Simulation summary

With DFT-r2SCAN, we obtain for Na interstitial at the 90° Shockley partial dislocation in Ge (space group Fd-3m) (Burgers vector 1/6⟨112⟩, line along ⟨110⟩, glide plane (111), core structure: glide set, with the double-period reconstruction, one defect per 16.1 Å of line) a dNN(Na) at the dislocation core, q = +1 of 2.80 Å, a Loewdin partial charge of the sodium atom at the dislocation core, for overall defect charge +1 of 0.76 e, a core-centre distance of the minimum-energy site, charge +1 of 1.9 Å and a Voronoi excess volume, before segregation, of its most favourable core site at charge +1 of 3.8 %.